Simulation summary

When a surface Hf atom (bonded to 6 O, and to N of the adsorbate; 1.0 Å below the adsorbate-free surface's top heavy atom; one of 2 alike) beside the adsorbed product of the step O-H* + ZrCp(NMe2)3 → O-Zr(C5H5)(NMe2)2* + HNMe2 on hydroxylated monoclinic HfO2(001), with 7.6 bridging OH per nm² (coverage 0.95 per nm²) is calculated with r2SCAN on r2SCAN+rVV10 geometries (remark: the product may have lower forms), the Bader charge of Hf (ground state) is 2.64 e and the Bader charge of Hf (with the core hole, counting its charge) is 2.77 e.